## Mo2 Nb1 Se2 Te4 (space group P3m1), Sb-on-Te substitution (site 3 of 4), 1 in 16
HSE06 hybrid DFT results
remark: doubtful: the cells may differ in a second way, such as a distortion that only some of them made, so their differences needn't come from the stated change
electronic DOS in a window of about ±0.4 eV centered on the Fermi energy: 0.408 states/eV per atom